{"compound": "monoclinic Tm₃Cu₄Sn₄", "space_group": "No. 12", "method": "r2SCAN", "reflectance dip wavelength [nm]": 610, "reflectance at the local minimum of the reflection spectrum [%]": 47}
{"compound": "Tl2Te3O7", "space_group": "P-1", "method": "r2SCAN", "hole effective mass along a direction 21° from [11̄0] [m_0]": 1.4, "hole effective mass at 10 degrees from the crystallographic c direction [m_0]": 2.2, "hole effective mass along a direction 16° from [110] [m_0]": 4.3}
{"compound": "orthorhombic C₁₁H₁₈N₈O₃", "space_group": "No. 31", "method": "r2SCAN+rVV10", "average net Bader charge per C atom [e]": 0.92, "average net Bader charge per H atom [e]": 0.23, "average net Bader charge per O atom [e]": -1.23, "average net Bader charge per N atom [e]": -1.33}
{"compound": "rhombohedral Rb₂HgHfI₆", "space_group": "No. 148", "method": "r2SCAN+rVV10", "Rb 4p orbital occupancy per atom": 6.0, "VBM-referenced center of mass of the occupied Rb 4p partial DOS [eV]": -11.01, "Hg 5d orbital occupancy per atom": 10, "VBM-referenced center of mass of the occupied Hg 5d partial DOS [eV]": -5.01, "Hf 5d orbital occupancy per atom": 2.6, "I 5p orbital occupancy per atom": 5.4}
{"compound": "triclinic C₂H₁₀K₄N₂OPbSe₄", "space_group": "No. 2", "method": "r2SCAN+rVV10 shifted to the HSE06 gap", "refractive index in the long-wavelength limit": 2.04, "ε_inf": 4.15, "n at 589 nm": 2.34, "Δn(λ → ∞)": 0.063, "birefringence at a wavelength of 589 nm": 0.368, "photon energy at which the direct absorption coefficient reaches 1 μm⁻¹ [eV]": 2.23}
{"compound": "A15 Ti₃Pd", "method": "r2SCAN", "Ti 3d partial density of states at the Fermi level per eV per Ti atom": 0.94, "Pd 4d partial density of states at the Fermi level per eV per Pd atom": 0.15}
{"compound": "rhombohedral Li₃Y₃ZrSe₈", "space_group": "No. 166", "method": "r2SCAN", "average net Bader charge per Li atom [e]": 0.91, "average net Bader charge per Y atom [e]": 1.96, "average net Bader charge per Zr atom [e]": 2.09, "average net Bader charge per Se atom [e]": -1.34}
{"compound": "tetragonal CuZnNiF₆", "space_group": "No. 102", "method": "r2SCAN+U", "in-plane electron effective mass m*_ab [m_0]": 2.6}